Computed values

When TiHfY2O7 (space group Cm) (+1% (100) biaxial strain, out-of-plane dimension fixed) is calculated with PET-OMAD-S (machine-learned potential), the E(ε) − E(0) is 2.149 meV atom⁻¹ and the average in-plane stress (tensile positive) is 2.253 GPa. We ran PBEsol on HfZrTi2N4 (space group Pmmm) and found that its unit-cell edge length a is 3.108 angstrom, its unit cell dimension b is 4.381 angstrom, its lattice parameter c is 6.221 angstrom, its D_calc is 8.262 g/cc, its average distance from each atom to its closest neighbor is 2.185 angstrom and its shortest Zr–neighbor distance in the first coordination shell is 2.190 angstrom. When Mo2TiC3 (space group P-6m2) (+4.5% equibiaxial strain in (0001)) is calculated with PBE, the strain perpendicular to the (0001) plane is -1.492 %. When hexagonal zinc sulphide (starting prototype: wurtzite) is calculated with HSEsol, the theoretical band gap Eg is 3.4 eV. Experiment gives it a band gap of 3.91 eV (2H, 2 K, gap at Gamma). When Pb2Ge2Se3Te3 (space group Cm) (under uniaxial strain of +4.5% in the [010] direction) is calculated with LDA, the V/N is 26 A^3/atom. When Al2Ga3InN6 (space group Cm) is calculated with PET-OMAD-S+D3(BJ) (machine-learned potential), the frequency of the lowest Γ-point optical mode (negative values denote imaginary frequencies) is 93.63 1/cm. When Ga3InAl2As6 (space group P31m) (+0.8% equibiaxial strain in (0001)) is calculated with MACE-MPA-0 (machine-learned potential), the E(ε) − E(0) is 1.352 meV atom⁻¹ and the average in-plane stress (tensile positive) is 1.085 GPa. When PtSnVSe6 (space group P3m1) is calculated with rev-vdW-DF2, the unit-cell edge length a is 3.719 angstrom, the lattice parameter c is 16.93 angstrom, the D_calc is 6.868 g/cc and the average distance from each atom to its closest neighbor is 2.596 angstrom. We ran AM05 on dhcp palladium and found that its near-Fermi-level density of states (DOS, window half-width ≈ 0.2 eV) is 2.183 states/eV per atom, its average Fermi velocity is 2.385 10⁵ m/s and its structural energy difference relative to the I4/mmm form is -29.23 meV atom⁻¹. When WHfCN (space group P3m1) is calculated with PET-OMAD-S (machine-learned potential), the Hill shear modulus is 172.4 GPa, the E_Hill is 430.6 GPa, the elastic constant C11 is 523.8 GPa, the elastic constant C12 is 140.4 GPa, the elastic constant C13 is 154.6 GPa and the elastic constant C33 is 639.7 GPa. We ran LDA on BaCaF2Cl2 (space group P4mm) (-1.6% uniaxial strain along [001]) and found that its theoretical smallest valence-to-conduction band gap at the same k-point is 4.790 eV. We ran PET-OMat-S (machine-learned potential) on an isolated sheet of TiSTe (+0.75% in-plane uniaxial strain perpendicular to the shortest lattice vector) and found that its E(ε) − E(0) is 0.335 meV atom⁻¹ and its σ2D (uniaxial, tensile positive) is 0.395 N/m. We ran HSE06@PBE on HfAl2CaO6 (space group Imm2) (at a pressure of 6 GPa) and found that its theoretical smallest valence-to-conduction band gap at the same k-point is 6.058 eV. When In3GaP3Sb (space group Pm) (+1% uniaxial strain along [010]) is calculated with PBEsol, the theoretical band gap Eg is 0.0 eV. We ran PBE on In8N5P3 (space group P3m1) (-3% biaxial strain in the (0001) plane) and found that its unit-cell edge length a is 3.682 angstrom, its lattice parameter c is 25.47 angstrom, its D_calc is 6.007 g/cc, its average distance from each atom to its closest neighbor is 2.273 angstrom, its shortest In–neighbor distance in the first coordination shell is 2.158 angstrom and its longest In bond length in the first coordination shell is 2.520 angstrom. When MoGeSi (space group I4mm) (+2.4% (110) biaxial strain, out-of-plane dimension fixed) is calculated with r2SCAN+rVV10, the theoretical band gap Eg is 0.0 eV. We ran PBEsol on CsCl-type CsBr (space group Pm-3m) and found that its electron effective mass m* is 0.30 m0. When SrBa4O5 (space group I4/mmm) is calculated with WC, the directionally averaged hole effective mass (harmonic mean) is 0.927 m0. We ran LDA on InB2N3 (space group C2/m) (remark: doubtful: the gap is so narrow that the bands may be inverted) and found that its directionally averaged hole effective mass (harmonic mean) is 0.356 m0. We ran LDA on NbTaK2S6 (space group P4/mmm) and found that its formation enthalpy is -1.1 eV per atom. We ran PBE0@PBE on rock-salt BaTe (space group Fm-3m) and found that its theoretical band gap Eg is 3.0 eV. We ran B3LYP on zincblende cadmium selenide (space group F-43m) and found that its theoretical smallest valence-to-conduction band gap at the same k-point is 1.556 eV. Experiment gives it a band gap of 1.67 eV (zincblende). When HgBrI (space group P-4m2) is calculated with PET-MAD-S 1.6+D3(BJ) (machine-learned potential), the V/N is 36 A^3/atom. We ran PBE+D3(BJ) on cubic boron arsenide (at a pressure of 3 GPa) and found that its directionally averaged hole effective mass (harmonic mean) is 0.236 m0.